Computed values

When PdNiSi (space group #189) is calculated with DFT-PBE, the volume is 12.8 Å³/atom.